| Compound | Case | Theory | Remark | Result |
|---|---|---|---|---|
| a-HfO<sub>2</sub> with a surface OH coverage of 6.7 per nm² | tetraisopropoxohafnium adsorbed, 2.39 nm² cell | HSE06-D3(BJ)//r²SCAN+rVV10 | not checked against measurements; one patch of a glass that a learned potential made | molecular adsorption energy (negative if bound) -3.51 eV |
| α-cristobalite SiO2(101) with 4.9 NH2 per nm² | (cyclopentadienyl)tris(dimethylamido)hafnium adsorbed, 1.63 nm² cell | transition-state theory on ωB97M-V//r²SCAN+rVV10 | not checked against measurements; the slab has a lower form; the surface is metastable, as it has a lower form | molecular desorption activation energy from the local Arrhenius slope at 250 °C 0.86 eV; log10[k<sub>des</sub>,mol (s⁻¹)] at 150 °C 8.6; log10[k<sub>des</sub>,mol (s⁻¹)] at 250 °C 10.6; log10[k<sub>des</sub>,mol (s⁻¹)] at 350 °C 11.9; log10[k<sub>des</sub>,mol (s⁻¹)] at 450 °C 12.8 |
| bare TiN(100) | reaction [C6H6N]* + GaCl3 → Cl* + [C6H6N]GaCl2 at a full inhibitor layer of aniline (bound by aniline → C6H6N* + ½ H2; 4.5 per nm²), 1.78 nm² cell | r²SCAN+rVV10 | not checked against measurements | reaction energy to the adsorbed products, relative to the separated reactants 0.01 eV; overall reaction energy, separated reactants to separated products 0.56 eV |
| W(110) (clean surface) | reaction MoCl5 → MoCl4* + Cl* at a full inhibitor layer of aniline (bound by aniline → C6H6N* + ½ H2; 2.7 per nm²), 1.48 nm² cell | optB88-vdW//r²SCAN+rVV10 | not checked against measurements; its electronic state is in doubt; other bonds change too; the inhibitors move aside, over an unknown barrier | reaction energy to the adsorbed products, relative to the separated reactants -3.71 eV |